Calculated properties

formula, symmetry, system, theory, result
Ba1 Se3 Y2, "P3̄m1, #164", -, hybrid DFT (HSE06), computed electronic band gap 0.00 eV
Ga4SnSb2Se, I-42m, N on Sb's site, "the study of a defect (r²SCAN+rVV10, against HSE06's band edges)", ΔEf of the defect at midgap under optimal growth conditions for its formation 1.97 eV
Al3 La1 O6, "C2/c, #15", -, DFT (r2SCAN), formation enthalpy -3.38 eV per atom
Al1 Ru2 Y2(013) surface, "Immm, #71", -, DFT (r2SCAN), E_vac − EF 3.62 eV
F5 Rb1 Sb1(11̄3) surface, "P1, #1", -, r²SCAN+rVV10, surface energy per unit area 0.24 J m-2
Au4 K3(130) surface, "Cmcm, #63", -, DFT (r2SCAN), surface energy per unit area 0.37 J m-2
RhPd3Si8, Pm-3m, (100) surface, DFT (r2SCAN), surface energy per unit area 1.11 J m-2
Cu1 Gd3 O6, "Cmc2₁, #36", -, r²SCAN+U, modulus of rigidity (G) 51 GPa; E 135 GPa